DFT results

Li4SeO5 (space group C2/c) by r²SCAN → average on-site harmonic force constant for lithium 75 N/m, average on-site harmonic force constant for selenium 797 N/m, average on-site harmonic force constant for oxygen 239 N/m